1. ML GaS/Cu3Au(111): r2SCAN+rVV10 with HSE06 band edges (remark: this method failed a lab check: a barrier's change between two contacts, against spectra) ΦBn 0.577 eV, ΦBp 2.70 eV
2. cubic BaF2(111) covered by orthorhombic NiSi(111): r2SCAN+rVV10 (remark: this method failed a lab check: work of separation) work of interfacial separation 0.720 J m⁻²
3. Zn8TeSe7 (F-43m): HSE06 with spin-orbit coupling where it matters, at 300 K density of states effective mass for electrons mde with the HSE06 hybrid functional 0.14 m₀
4. Im-3m Nb(100) on Cmcm Al2TiO5(011): r2SCAN+rVV10 shortest distance across the interface 2.09 angstrom, interfacial dipole energy 0.164 eV
5. P-43m Cu3TaSe4(110) on F-43m GaAs(110): r2SCAN+rVV10 with HSE06 band edges valence band offset Ev(film) − Ev(substrate) -0.338 eV, conduction band offset Ec(film) − Ec(substrate) 0.751 eV
6. cubic BaTe(100) grown on tetragonal CuInSe2(110): r2SCAN+rVV10 with HSE06 band edges valence band offset Ev(film) − Ev(substrate) -0.0732 eV, conduction band offset Ec(film) − Ec(substrate) 1.23 eV
7. pretulite (scandium phosphate): DFT-r2SCAN formation energy per atom -3.16 eV per atom
8. Sc7Si2Te2 (Imm2, no. 44): DFT-r2SCAN r2SCAN work of adhesion to Mg(0001) 1.50 J m⁻²
9. YOI on WS2: r2SCAN+rVV10 with HSE06 band edges conduction band offset Ec(top layer) − Ec(bottom layer) 1.41 eV
10. V3C (Cmcm, no. 63): DFT-r2SCAN compression modulus 259 GPa
11. Bi2Ti2O7 (Fd-3m), (110) surface: DFT-r2SCAN (remark: perhaps lowered by a distortion) E_surf 0.76 J m⁻²
12. NaCl-type NdN(100) grown on tetragonal SnO2(100): r2SCAN+rVV10 with HSE06 band edges (remark: 4f levels left out) valence band offset Ev(film) − Ev(substrate) 3.57 eV, conduction band offset Ec(film) − Ec(substrate) 1.21 eV